* CsAg₂Cl₃ in Immm: PBEsol atomic volume 27 Å3/atom
* SbSeCl in R3m: PET-OMAD-S+D3(BJ) (machine-learned potential) atomic volume 26 Å3/atom